First-principles data

According to PBEsol, a neutral Co vacancy (site 2 of 3) in ScCo6InN2 (P4/mmm) (40-atom cell, from the pure elements) has a formation energy of 0.3 eV.
At the MACE-MPA-0 (machine-learned potential) level, ordered Ca0.5Ba0.5ZrO3 (No. 123) shows an atomic volume of 15 A^3/atom.
According to SevenNet-0 (machine-learned potential), L12 La3In has a formation energy from the elements of -0.3 eV atom⁻¹.
At the RPBE level, HgTe (F-43m) (remark: doubtful: the k-mesh, or the interpolation on it, may be too coarse) shows a vL (polycrystal) of 2.469 km s⁻¹, an isotropic aggregate VS of 1.218 km s⁻¹ and a Debye temperature derived from elastic moduli of 121.0 K. Measurements on HgTe (F-43m) find a longitudinal speed of sound of 2.76 km/s (298 K) and a Debye temperature of 147.5 K.
At the RPBE level, the (001) surface of ZrTiO4 (P21) (5.1 Å film) shows an ionization energy of 4.1 eV.
According to vdW-DF, an ultrathin sheet of brucite-type H2FeO2 (3 layers) has a magnetic moment of 0.8 μB per atom.
According to optB88-vdW, the (110) Ru2PtNi surface (No. 47) (6.5 Å film) has a work function Φ of 5.2 eV.
According to PBEsol, In2Ga2AlP5 (R3m) has a theoretical lowest direct band-gap energy E_dir of 0.870 eV.
According to SevenNet-l3i5 (machine-learned potential), ScInAl2Zn2O8 (No. 6) has a B0 of 166 GPa.
According to PBEsol, Na2CuAgCo4O8 (No. 2) (remark: doubtful: it relaxed to a cell whose proportions differ from the given one's by over 8%) has an atomic volume of 9 A^3/atom.
At the GFN1-xTB (tight binding) level, B12P6As3Bi2Sb (Pm) shows a hole effective mass mh* harmonically averaged over directions of 0.246 m0 and a mixing enthalpy with respect to Pmm2 B4P2AsSb and Pmm2 B4P2AsBi of -9.644 meV/atom.
According to PBE, the (100) surface of SnGeO4 (Cmmm) (12.9 Å film) has a conduction band minimum below the vacuum level of 7.1 eV.
At the optB88-vdW level, selenium disulfide (No. 5) shows an atomic volume of 25 A^3/atom.
According to PET-OMat-S (machine-learned potential), WMo2C3 (No. 8) has a shear modulus (VRH average) of 239.1 GPa, a Hill-averaged Young's modulus of 585.8 GPa, a polycrystalline Poisson's ratio ν (Hill average) of 0.225, a vL (polycrystal) of 7.864 km s⁻¹, an isotropic aggregate VS of 4.685 km s⁻¹ and a Debye temperature derived from elastic moduli of 706.0 K.
According to PET-MAD-S 1.6+D3(BJ) (machine-learned potential), InAl4GaAs6 (No. 156) has a shear modulus (VRH average) of 36.86 GPa, a Hill-averaged Young's modulus of 93.67 GPa, an elastic stiffness c11 of 121.8 GPa, an elastic stiffness c12 of 47.51 GPa, an elastic stiffness c13 of 32.12 GPa and an elastic stiffness c33 of 145.8 GPa.
According to PBE0, Al3InSb4 (P-43m) (remark: doubtful: it includes the strain energy of another functional's geometry) has a mixing enthalpy with respect to F-43m InSb and F-43m AlSb of 5.687 meV/atom.